Computed values

Calculations on near-interfacial V_O defect with one N atom added, a-HfO2 on a-In3GaZn2O8 (within non-crystalline In3GaZn2O8, 6.4 Å from interface no. 1) with HSE06 (remark: one site in one model; the glass itself may hold the carrier; includes a wider rearrangement of the stack; this method missed its lab check) yield a transition level above valence band of amorphous In3GaZn2O8 (+2/0) of 1.94 eV and a transition level above valence band of amorphous In3GaZn2O8 (+2/-1) of 1.87 eV.